[r²SCAN] Br3FNa4 in Pm-3m, cubic (remark: doubtful: the cell and its end members may not have kept one structure): formation energy referenced to the Fm-3m phases of NaF and NaBr = 140.3 meV/atom
[RPA@r²SCAN] BrFNa2 in P4/mmm, tetragonal (remark: doubtful: the cell and its end members may not have kept one structure): formation energy referenced to the Fm-3m phases of NaF and NaBr = 219.6 meV/atom
[LDA] BrF3Na4 in Pm-3m, cubic (remark: doubtful: it includes the strain energy of another functional's geometry): formation energy referenced to the Fm-3m phases of NaF and NaBr = 232.1 meV/atom